| Crystal | Symmetry | Functional | Result |
|---|---|---|---|
| LaCr(PO4)2 | P-3 | r2SCAN+U | average on-site harmonic force constant for lanthanum 126 N/m; average on-site harmonic force constant for chromium 409 N/m; average on-site harmonic force constant for phosphorus 1021 N/m; average on-site harmonic force constant for oxygen 353 N/m |
| Ca2WN3 | P-1 | r2SCAN | average on-site harmonic force constant for calcium 105 N/m; average on-site harmonic force constant for tungsten 708 N/m; average on-site harmonic force constant for nitrogen 237 N/m |
| V4O7F5 | P1 | r2SCAN+U | average on-site harmonic force constant for vanadium 579 N/m; average on-site harmonic force constant for oxygen 278 N/m; average on-site harmonic force constant for fluorine 127 N/m |
| omega-phase Ti | - | r2SCAN | average on-site harmonic force constant for titanium 112 N/m |
| BaAg2TiS4 | I222 | r2SCAN | average on-site harmonic force constant for silver 57 N/m; average on-site harmonic force constant for barium 52 N/m; average on-site harmonic force constant for titanium 266 N/m; average on-site harmonic force constant for sulfur 114 N/m |
| rock-salt SrPo | - | r2SCAN+rVV10 | average on-site harmonic force constant for strontium 57 N/m; average on-site harmonic force constant for polonium 61 N/m |
| Ag2ZnGeTe4 | I-4 | r2SCAN+rVV10 | average on-site harmonic force constant for silver 54 N/m; average on-site harmonic force constant for zinc 85 N/m; average on-site harmonic force constant for germanium 155 N/m; average on-site harmonic force constant for tellurium 116 N/m |
| Mn(NO3)2 | Pa-3 | r2SCAN+U | average on-site harmonic force constant for manganese 111 N/m; average on-site harmonic force constant for nitrogen 956 N/m; average on-site harmonic force constant for oxygen 392 N/m |
| AgTa2F12 | P-1 | r2SCAN+rVV10 | average on-site harmonic force constant for silver 212 N/m; average on-site harmonic force constant for tantalum 731 N/m; average on-site harmonic force constant for fluorine 163 N/m |
| ThNF | R-3m | r2SCAN | average on-site harmonic force constant for thorium 288 N/m; average on-site harmonic force constant for nitrogen 189 N/m; average on-site harmonic force constant for fluorine 76 N/m |
| Na5InS4 | P21/m | r2SCAN | average on-site harmonic force constant for sodium 38 N/m; average on-site harmonic force constant for indium 166 N/m; average on-site harmonic force constant for sulfur 89 N/m |
| CsVS2 | C2/c | r2SCAN+rVV10 | average on-site harmonic force constant for cesium 28 N/m; average on-site harmonic force constant for vanadium 312 N/m; average on-site harmonic force constant for sulfur 147 N/m |